DFT results

* GaAlTeSe (No. 156): r²SCAN+D4 hole effective mass (harmonic mean over directions) 0.352 m_e, isotropic shear modulus μ (Hill approximation) 16.73 GPa, modulus of elasticity (Hill average) 41.57 GPa, highest Gamma-point phonon wavenumber of the calculated cell 410.2 cm-1, mixing energy relative to Ga2TeSe and Al2TeSe in the P-6m2 structure -10.65 meV/atom
* Si3GeCSn (No. 1): GGA-PBE hole effective mass (harmonic mean over directions) 0.243 m_e
* InAgKCsCl6 (No. 216): r²SCAN+D3(BJ) (remark: doubtful) hole effective mass (harmonic mean over directions) 0.653 m_e
* Ga3Al3As2P4 (No. 8): GGA-PBEsol hole effective mass (harmonic mean over directions) 0.218 m_e, mixing energy relative to AlGaAs2 and AlGaP2 in the Cm structure 1.783 meV/atom
* Pb2GeSi9C12 (P3m1): LDA hole effective mass (harmonic mean over directions) 0.618 m_e
* CdCaC2O6 (No. 14): r²SCAN (remark: doubtful) hole effective mass (harmonic mean over directions) 2.855 m_e
* RbNaTiO3 (C2/c): GGA-PBEsol (remark: doubtful) hole effective mass (harmonic mean over directions) 2.391 m_e
* InScO3 (No. 161): LDA hole effective mass (harmonic mean over directions) 1.678 m_e
* GeO (P4/nmm), sheet, 3 layers: rev-vdW-DF2 hole effective mass (harmonic mean over directions) 1.510 m_e
* ZrHfMgO5 (No. 38): GGA-PBE (remark: doubtful) hole effective mass (harmonic mean over directions) 1.118 m_e
* Hf3SSe5 (Cm): r²SCAN+D3(BJ) hole effective mass (harmonic mean over directions) 0.282 m_e
* GeSn2S3Se3 (No. 8), nanosheet, 2 ML: rev-vdW-DF2 hole effective mass (harmonic mean over directions) 0.530 m_e
* ordered Zr0.25Ti0.75O2 (No. 21): GGA-PBE (remark: doubtful) hole effective mass (harmonic mean over directions) 2.585 m_e
* ordered MgS0.5Se0.5 (No. 166): mBJ hole effective mass (harmonic mean over directions) 0.509 m_e
* Cu4InGaAl2O8 (P2/m): GGA-PBE (remark: doubtful) hole effective mass (harmonic mean over directions) 3.766 m_e
* Ag4SO (No. 215): GGA-PBE hole effective mass (harmonic mean over directions) 0.534 m_e, isotropic shear modulus μ (Hill approximation) 1.36 GPa, modulus of elasticity (Hill average) 4.05 GPa, C11 58.58 GPa, C12 54.37 GPa, C44 1.01 GPa
* Cd4SeS2Te (No. 6): WC (remark: doubtful) hole effective mass (harmonic mean over directions) 0.514 m_e
* AlInO3 (No. 161): GGA-PBE hole effective mass (harmonic mean over directions) 2.719 m_e
* BiPTa2O4S4 (No. 8), nanosheet, 1L: GGA-PBE hole effective mass (harmonic mean over directions) 2.601 m_e
* Hg3AsSe3SI (P63mc): r²SCAN+D3(BJ) (remark: doubtful) hole effective mass (harmonic mean over directions) 1.268 m_e
* GaAlIn4Y4N10 (No. 10): vdW-DF-cx hole effective mass (harmonic mean over directions) 0.648 m_e
* SbPO4 (P21/m): PBE+D3(BJ) hole effective mass (harmonic mean over directions) 0.880 m_e
* Zr2SrBaO6 (No. 38): mBJ (remark: doubtful) hole effective mass (harmonic mean over directions) 1.619 m_e
* Cd5S2Se2Te (No. 119): GGA-PBEsol (remark: doubtful) hole effective mass (harmonic mean over directions) 0.159 m_e